Calculated properties

Compound & Space group & Method & Remark & Magnetic moment [μ_B/atom] & measured \\
\hline
CaLaNi6Cu4 & P6/mmm & PBEsol & - & 0.00 & - \\
Hf3V7MnAl & P3m1 & r2SCAN & the magnetic order is undecided & 0.19 & - \\
YGeO3 & P-1 & r2SCAN & - & 0.00 & - \\
Mg5Cd2Fe2S10 & P-3m1 & r2SCAN+rVV10 & - & 0.00 & - \\
Mn3Pd & Immm & r2SCAN & - & 0.00 & - \\
CuIn2WO4 & P21/c & r2SCAN & - & 0.00 & - \\
K3AlGe2Ta4O17 & C2/m & r2SCAN & - & 0.00 & - \\
BaAl2O3(TeO3) & P-1 & r2SCAN & - & 0.00 & - \\
In2SiO3 & C2/m & r2SCAN & - & 0.00 & - \\
ScNbO3 & Pca21 & r2SCAN+rVV10 & - & 0.00 & - \\
Pt2VGa & I4/mmm & r2SCAN & - & 0.00 & - \\
CaNdNi6 & P3m1 & r2SCAN & 4f moments left out; the magnetic order is undecided & 0.20 & - \\
Fe2N & P-1 & r2SCAN & - & 1.05 & Fe2N (ζ, Pbcn): saturation moment per atom = 0.033 μB (0 K) \\
Co12Pd4N3 & I4/mmm & r2SCAN & - & 1.22 & - \\
Fe20TiO32 & R32 & r2SCAN+U & - & 0.38 & - \\
Cr3GeC & Cmcm & r2SCAN & - & 0.00 & - \\